DFT results

- Zr-doped (10-12)[1-210] symmetric tilt GB in hcp Ru, solute replacing Ru at 2.9 Å from the GB plane, coverage of 1 atom per 0.69 nm²: r²SCAN (remark: this method missed its lab check) E_seg relative to a substitutional site in bulk Ru (negative if bound) -0.18 eV
- the gas-phase dissociation SiH(OMe)2⁻ → SiH(OMe)⁻ + OCH3: ωB97M-V//ωB97X-D3(BJ) (remark: not checked against measurements) dissociation energy (T = 0 K) 4.24 eV